Calculated properties

| formula | space group | case | theory | remark | result |
|---|---|---|---|---|---|
| tetragonal V$_{4}$GaGe | #123 | under biaxial strain of +2% in the (001) plane | mBEEF | - | density of states within about 0.2 eV of the Fermi level 0.822 states/eV per atom; energy relative to the unstrained cell 11.30 meV/atom; mean in-plane stress, positive in tension 6.574 GPa |
| Ni2AuSn2 | P3m1 | at 6 GPa | MACE-MPA-0 (machine-learned potential) | - | lowest optical phonon at the zone centre (negative if imaginary) 81.31 cm⁻¹ |
| tetragonal Ta$_{5}$Rh | #123 | +2% (001) biaxial strain, out-of-plane dimension fixed | GGA-PBEsol | - | lowest optical phonon at the zone centre (negative if imaginary) 67.12 cm⁻¹ |
| trigonal Mg$_{3}$Mn$_{3}$Se$_{4}$Te$_{2}$ | #156 | under biaxial strain of +2% in the (0001) plane | v2-sregTM | not the ground state | largest spin moment on one atom 4.423 μB |